Calculated properties

We ran hybrid DFT (HSE06) on a Ga-on-Sn substitution (GaSn) in SrMg2SnSi (space group I4mm, #107) (1 out of 5) and found that its density of states within about 0.4 eV of the Fermi level is 0.254 states/eV per atom.

When a LaRhAl2(110) slab (space group Cmcm, #63) (slab thickness = 11.8 Å) is calculated with DFT (r2SCAN), the work function is 4.33 eV.

We ran HSE06@PBE on a neutral Si-on-Ge antisite defect (SiGe) in ordered Ge0.5Si0.5O2 (space group Pc, #7) (cell size N_atoms = 24) and found that its theoretical widest gap near the Fermi level is 6.625 eV and its theoretical gap between filled and empty levels is 6.625 eV.

When a Ru2NiCu5(11-20) slab (space group P3m1, #156) (slab thickness = 3.9 Å) is calculated with hybrid DFT (HSE06) (remark: doubtful: it includes the strain energy of another functional's geometry), the surface energy is 1.68 J/m2.

When a Pt2NiZn(100) slab (space group I4/mmm, #139) (slab thickness = 5.8 Å) is calculated with hybrid DFT (HSE06) (remark: doubtful), the work function is 4.87 eV.

We ran r2SCAN+rVV10 on Lu substituting for Ta in Ba2BiTaO6 (space group R-3) (1 in 4) and found that its largest spin moment on one atom is 0.178 μB.

We ran DFT (r2SCAN) on a thortveitite-type Mn2As2O7(110) slab (slab thickness = 15.7 Å) (remark: not the ground state) and found that its net magnetic moment is 0.91 μB/atom.

We ran DFT (r2SCAN) on a La3AuGa2(110) slab (space group P4/mmm, #123) (slab thickness = 10.6 Å) and found that its surface energy is 0.81 J/m2.

We ran DFT (PBEsol) on a Ta2VFe3(10-10) slab (space group P63/mmc, #194) (slab thickness = 12.6 Å) and found that its work function is 4.40 eV.

When an Al-on-Fe substitution (AlFe) in Heusler FeCo2Ga (1 out of 8) is calculated with r2SCAN+rVV10, the substitution energy is -0.07 eV.

We ran PET-MAD-S 1.6+D3(BJ) (machine-learned potential) on a FrK2H3(11-20) slab (space group P-3m1, #164) (slab thickness = 8.3 Å) and found that its surface energy is 0.29 J/m2.

When the (010) surface of BaMg5Pt2 (space group Immm) (4.1 Å film) is calculated with HSE12s, the theoretical band gap is 0.00 eV.

We ran DFT (PBEsol) on HfZrSnN (space group P-6m2, #187) and found that its density of states within about 0.4 eV of the Fermi level is 0.436 states/eV per atom.

We ran DFT (r2SCAN) on a Cl-on-O substitution (ClO) (site 6 of 6) in Pb3Ti2SnO9 (space group Pmm2, #25) (1 out of 18) and found that its lattice constant a is 3.921 Å, its lattice constant b is 11.75 Å, its lattice constant c is 4.806 Å, its mean distance from the doped site to its 2 nearest neighbours is 2.720 Å and its change in volume per atom is 12.63 %.

When a neutral Tl vacancy (VTl) (site 2 of 2) in Tl6SI4 (space group P4/mnc, #128) (vs. pure elements, 44 atoms/cell) is calculated with DFT (r2SCAN) (remark: doubtful: a missing or small moment may come from starting with too little spin, or none), the formation energy is 1.98 eV.

When a HfNbCSn(11-20) slab (space group P-3m1, #164) (slab thickness = 4.9 Å) is calculated with DFT (PBEsol), the density of states within about 0.2 eV of the Fermi level is 0.699 states/eV per atom.

We ran hybrid DFT (HSE06) on a neutral Ba vacancy (VBa) (16-fold site) in Ba5Al5Si (space group P-6m2, #187) (vs. pure elements, 44 atoms/cell) (remark: doubtful: it includes the strain energy of another functional's geometry) and found that its formation energy is 1.54 eV.

We ran WC on a PbSnS2(100) slab (space group Pmmn, #59) (slab thickness = 4.1 Å) and found that its electron affinity is 3.34 eV.

We ran SevenNet-0+D3(BJ) (machine-learned potential) on a sheet of Bi2Sb4SeTe8 (space group C2/m) (2 layers) and found that its cleavage energy is 0.42 J/m2.

We ran DFT (PBEsol) on an Au-on-Mg substitution (AuMg) (site 2 of 2) in MgS (space group Pmmn, #59) (1 out of 24) and found that its substitution energy is 3.95 eV.

We ran vdW-DF2 on TiRhPtZn (space group I-4m2, #119) and found that its density of states within about 0.4 eV of the Fermi level is 0.394 states/eV per atom.

We ran DFT (r2SCAN) on NaNbRhIn (space group F-43m, #216) (remark: doubtful) and found that its mean electron effective mass is 0.20 m_e.

When the neutral Sn self-interstitial (Sn_{i}) in CuIn2Sn2 (space group C2/c, #15) (vs. pure elements, 30 atoms/cell) is calculated with SevenNet-l3i5 (machine-learned potential), the formation energy is 0.75 eV.

When the (110) surface of TiNi4 (space group I4/m) (15.9 Å film) is calculated with WC, the density of states within about 0.2 eV of the Fermi level is 1.197 states/eV per atom.